Calculated properties

When NaLi3GeO4 in I41/a (at 300 K) is calculated with r2SCAN, the lattice thermal conductivity is 1.9 W/(m K), the isotopically pure lattice thermal conductivity is 1.9 W/(m K), the lattice thermal conductivity in 100 nm grains is 1.7 W/(m K), the lattice thermal diffusivity is 0.67 mm²/s, the isochoric heat capacity is 2.86 MJ/(m³ K) and the heat capacity weighted anharmonic linewidth percent of frequency is 4.5.